Calculated properties

Formula	System	Functional	Remark	d_min(Ca–X), X = any neighbouring atom [Å]
extra Ca atom in phosphosilicate glass with one P to eight Si	charge +2, mean over cells' lowest sites	r2SCAN	this method missed its lab check; the glass is a bond-switching model	2.21